Within r²SCAN+D3(BJ), GaAl2P3 [Cc, No. 9] (remark: doubtful: it includes the strain energy of another functional's geometry) is found to have an enthalpy of formation of -0.66 eV/atom.
Within DFT (PBEsol), Cu3SbTe4 [I-42m, No. 121] is found to have an enthalpy of formation of -0.01 eV/atom.
CdIrAlSn [Cmc2_1, No. 36] was studied in vdW-DF-C09 (remark: doubtful: it includes the strain energy of another functional's geometry), where its enthalpy of formation equals -0.26 eV/atom.
VRuCoGa [F-43m, No. 216] was studied in OFR2 (remark: doubtful: it includes the strain energy of another functional's geometry), where its enthalpy of formation equals -0.36 eV/atom.
Within DFT (r2SCAN), TiNb3Al12 [Im-3m, No. 229] is found to have an enthalpy of formation of -0.34 eV/atom.
V5Re6Si [Cmmm, No. 65] was studied in DFT (PBEsol), where its enthalpy of formation equals -0.36 eV/atom.
Within r²SCAN+rVV10, HfZrTi2N4 [P4mm, No. 99] is found to have an enthalpy of formation of -1.97 eV/atom.
Within r²SCAN+D3(BJ), In2AlGa3Se6 [Cm, No. 8] is found to have an enthalpy of formation of -0.66 eV/atom.